Computed values

[HISS] Si vacancy with added 4 H near the interface of SiO2 on the polar faces of 4H-SiC, depth 0.7 Å in the 4H-SiC, SiO2 on Si-face (0001), interface 1 (remark: one site in one model; the defect moves or rebonds away from this site; includes a wider rearrangement of the stack; a broken-symmetry spin state; its depth differs with its charge; not checked against measurements): binding energy against dissociation into 4 free H atoms (positive = bound), with charge +2 conserved = 10.11 eV